Computed values

| compound | space group | system | functional | result |
|---|---|---|---|---|
| pyroxene-type GaBiO<sub>3</sub> | - | (001) surface, film 19.8 angstroms in thickness | HISS | computed lowest direct bandgap 3.599 eV |
| Ga<sub>4</sub>NiCo<sub>2</sub>Ir | #166 | (11-20) surface, film 8.2 angstroms in thickness | HSE06 | computed band gap E<sub>g</sub> 0.00 eV |